- Sr2IrO3 (Immm), (100) slab, 3.6 Å thick layer: SevenNet-0 (machine-learned potential) surface energy 0.76 J/m2
- Hf3Zr2N4 (C2/m), (110) slab, 9.0 Å thick layer: HSE (remark: doubtful: it includes the strain energy of another functional's geometry) surface energy 2.63 J/m2
- delta-TiH2 (Fm-3m), (111) surface, 10.1 Å film: GGA-PBEsol surface energy 1.54 J/m2
- Pd6Ag2B (Fm-3m), (111) slab, 18.5 Å thick layer: HSE12s (remark: doubtful: it includes the strain energy of another functional's geometry) surface energy 1.04 J/m2
- PbClI (P4/nmm), (100) slab, 7.1 Å thick layer: HSE surface energy 0.08 J/m2
- ordered Hf0.5Ti0.5Ge2 (C2/m), (110) slab, 11.8 Å thick layer: HSE (remark: doubtful: it includes the strain energy of another functional's geometry) surface energy 1.24 J/m2
- stannite Cu2HgSiTe4 (I-42m), (100) surface, 15.2 Å film: GGA-PBEsol surface energy 0.53 J/m2
- Ba3Mg4La (P4/mmm), (110) slab, 8.8 Å thick layer: HSEsol (remark: doubtful: it includes the strain energy of another functional's geometry) surface energy 0.55 J/m2
- Cd3ZnS3Te (R3m), (11-20) slab, 12.4 Å thick layer: HSE (remark: doubtful: it includes the strain energy of another functional's geometry) surface energy 0.60 J/m2
- BaPdAg2 (R-3m), (11-20) surface, 9.3 Å film: HSE (remark: doubtful: it includes the strain energy of another functional's geometry) surface energy 0.67 J/m2
- Zr2Ru3PdSi3 (Amm2), (110) slab, 5.3 Å thick layer: HSE12 (remark: doubtful: it includes the strain energy of another functional's geometry) surface energy 2.23 J/m2
- Y2MnGa3 (P63/mmc), (10-10) slab, 14.3 Å thick layer: GGA-PBEsol surface energy 1.28 J/m2
- La5NiTe2 (Pbam), (100) slab, 8.1 Å thick layer: HSE (remark: doubtful: it includes the strain energy of another functional's geometry) surface energy 0.62 J/m2
- HgZnSSe (Pm), (010) slab, 6.0 Å thick layer: vdW-DF2 (remark: doubtful: it includes the strain energy of another functional's geometry) surface energy 0.26 J/m2
- Ni6In2C (Fm-3m), (111) slab, 17.3 Å thick layer: GGA-PBEsol surface energy 1.53 J/m2
- geikielite (magnesium metatitanate) (R-3), (10-11) slab, 16.7 Å thick layer: HISS (remark: doubtful: it includes the strain energy of another functional's geometry) surface energy 1.52 J/m2